Calculated properties

compound & space group & system & functional & remark & isotropic average of the dilute-limit defect resistivity per at.% [μΩ cm per at.%] \\
\hline
NiSi & Pnma & Si$_{\mathrm{Ni}}$ center & PBEsol + defect scattering theory & not checked against measurements & 21.8 \\